Simulation summary

| Formula | Symmetry | experiment | Theory | Result |
|---|---|---|---|---|
| BaBiIn2Sb | Pm | - | r2SCAN+rVV10 | density 6.81 g/cm³; energy above competing phases -2 meV/atom; cohesive energy 3.19 eV/atom |
| Co2O3 | Pbcn | Co2O3 (phase not stated): density = 5.18 g/cm³ (given as specific gravity) | DFT (r2SCAN) | density 6.76 g/cm³; energy above competing phases 43 meV/atom; cohesive energy 4.88 eV/atom |
| spinel AgCr4InS8 | - | - | DFT (r2SCAN) | density 4.24 g/cm³; energy above competing phases -41 meV/atom; cohesive energy 4.01 eV/atom |
| Ba2MoO6Ta | Fm-3m | - | DFT (r2SCAN) | density 7.80 g/cm³; cohesive energy 6.46 eV/atom |
| BY4 | Cmcm | - | DFT (r2SCAN) | density 4.45 g/cm³; energy above competing phases 82 meV/atom; cohesive energy 4.64 eV/atom; states at Fermi level 0.70 per eV per atom |
| Pr2PdGeRu2O12 | P312 | - | r2SCAN+rVV10 | density 6.11 g/cm³; energy above competing phases 4 meV/atom |
| Ga3Mn2 | I4/mmm | - | DFT (r2SCAN) | density 7.29 g/cm³; energy above competing phases 89 meV/atom; cohesive energy 3.11 eV/atom; states at Fermi level 0.29 per eV per atom |
| InSbSe3 | R3m | InSbSe3 (α, orthorhombic): density = 6.11 g/cm³ (calculated from lattice parameters) | r2SCAN+rVV10 | density 5.45 g/cm³; cohesive energy 3.14 eV/atom |
| GaGeSb | P-3m1 | - | r2SCAN+rVV10 | density 5.49 g/cm³; energy above competing phases 83 meV/atom; cohesive energy 3.35 eV/atom; states at Fermi level 0.05 per eV per atom |
| V3Mn3Fe4Si2C2 | F-43m | - | DFT (r2SCAN) | density 6.78 g/cm³; energy above competing phases 105 meV/atom; cohesive energy 5.06 eV/atom; states at Fermi level 0.63 per eV per atom |
| GeSi | R-3m | - | r2SCAN+rVV10 | density 3.95 g/cm³; energy above competing phases 9 meV/atom; cohesive energy 4.43 eV/atom |
| LaNbSn2 | Amm2 | - | DFT (r2SCAN) | density 7.19 g/cm³; energy above competing phases 74 meV/atom; cohesive energy 4.76 eV/atom; states at Fermi level 0.60 per eV per atom |
| AlTi3O6 | Cc | - | DFT (r2SCAN) | density 4.38 g/cm³; energy above competing phases 51 meV/atom; cohesive energy 6.62 eV/atom |
| SnGeSiS6 | P21/c | - | r2SCAN+rVV10 | density 3.25 g/cm³; energy above competing phases 15 meV/atom; cohesive energy 3.97 eV/atom |
| As2S3Sc4 | C2/m | - | r2SCAN+rVV10 | density 3.78 g/cm³; energy above competing phases 16 meV/atom; states at Fermi level 0.06 per eV per atom |
| Ac2CuFeO6 | R-3 | - | r2SCAN+U | density 9.02 g/cm³; energy above competing phases -16 meV/atom |
| InMg3N3 | P42/nmc | - | DFT (r2SCAN) | density 4.09 g/cm³; energy above competing phases 71 meV/atom; cohesive energy 3.74 eV/atom |
| MgSb2Sn | R3m | - | r2SCAN+rVV10 | density 4.68 g/cm³; energy above competing phases 76 meV/atom; cohesive energy 2.85 eV/atom; states at Fermi level 0.07 per eV per atom |
| CGa8 | C2/c | - | DFT (r2SCAN) | density 5.54 g/cm³; energy above competing phases 53 meV/atom; cohesive energy 3.32 eV/atom; states at Fermi level 0.19 per eV per atom |
| Au2Cu3Ti | C2/m | - | DFT (r2SCAN) | density 12.30 g/cm³; cohesive energy 4.08 eV/atom; states at Fermi level 0.378 per eV per atom |
| BiO4Pt | P2 | - | r2SCAN+rVV10 | density 10.41 g/cm³; energy above competing phases 75 meV/atom; cohesive energy 4.27 eV/atom; states at Fermi level 0.19 per eV per atom |
| LiMnPbS5Ta2 | P3m1 | - | DFT (r2SCAN) | density 6.92 g/cm³; energy above competing phases 47 meV/atom; cohesive energy 4.99 eV/atom; states at Fermi level 0.16 per eV per atom |
| AlNbO3 | P-1 | - | DFT (r2SCAN) | density 5.19 g/cm³; energy above competing phases 89 meV/atom; cohesive energy 6.57 eV/atom |
| BiScTe3 | P21/m | - | DFT (r2SCAN) | density 6.07 g/cm³; energy above competing phases 7 meV/atom; cohesive energy 3.47 eV/atom |